Simulation summary

* zinc monoxide, N on the O site next to N on the O site, charge +2, C1 symmetry, local vibrational mode: the only one, mainly a stretch of N-N: RPBE at r²SCAN's lattice (remark: its lab check passed, but had no case like this; the structure may be metastable in r2SCAN; the structure changed as it relaxed) harmonic vibrational frequency 2167 cm^-1
* SiCl3CH2CHCH2 adsorbed on Ni/Si-terminated NiSi(111): optB88-vdW//rev-vdW-DF2 (remark: the same calculation in rev-vdW-DF2 missed its lab check) adsorption energy E_ads (negative = bound) -1.87 eV, formation energy w.r.t. CH₄(g) + SiH₄(g) + HCl(g) + H₂(g) -1.56 eV
* hydroxylated α-Al₂O₃(0001) (15.3 bridging OH/nm²), In atom (in C2H6In; bonded to 2 C, and to 2 O of the surface) of the adsorbed product of the step O-H* + InMe3 → O-InMe2* + CH4, coverage 0.73 × 10¹⁴ cm⁻²: r²SCAN+rVV10 (remark: the product may have lower forms) minimum In–C bond length 2.17 Å, In-C bond length (max) 2.20 Å, shortest In–O_surf bond distance 2.06 Å, distance from In to the farthest surface O atom bonded to it 2.28 Å, height relative to the topmost heavy atom of the surface before adsorption 1.7 Å
* coherently strained Fe on Ir(100): DFT-PBEsol (remark: the same calculation in r2SCAN+rVV10 missed its lab check on wetting) per-atom energy of deposited monolayer 1 relative to the unstrained bulk metal (negative if the film wets the substrate) -0.12 eV, formation energy per atom of monolayer 2 relative to the unstrained bulk metal 0.06 eV, formation energy per atom of monolayer 3 relative to the unstrained bulk metal -0.01 eV, change in surface energy on adding the first monolayer, relative to the bulk metal -0.26 J m⁻², binding energy per atom of the first monolayer relative to free atoms (positive = bound) 5.77 eV, energy of the substrate-capped first monolayer relative to the uncapped overlayer, per film atom -0.06 eV